First-principles data

HSE06 hybrid DFT run on Ga3Al2N4P (Cm, #8) finished: calculated band gap = 1.27 eV
WC run on Mg2TiAl (P4/mmm, #123) finished: calculated band gap = 0.00 eV
r2SCAN0 run on bismuth vanadium tetraoxide (BiVO4) (C2/m, #12), on the lattice of InVO4 finished: calculated band gap = 4.17 eV
HSE06 hybrid DFT run on hexagonal magnesium boronitride finished: calculated band gap = 2.52 eV
LDA (VWN) run on Ta4NbCN4 (P3m1) finished: calculated band gap = 0.00 eV
TASK run on trimagnesium dinitride (Mg3N2) (R-3c, #167) finished: calculated band gap = 2.73 eV [experiment: Mg3N2 (anti-bixbyite, Ia-3): band gap = 2.8 eV]
TPSS run on Cd2HgBe2S5 (R3m) finished: calculated band gap = 1.18 eV
TASK run on zircon-type hafnium(IV) silicate, -2% biaxial strain in the (110) plane finished: calculated band gap = 6.90 eV [experiment: unstrained HfSiO4 (amorphous): band gap = 6.0 eV]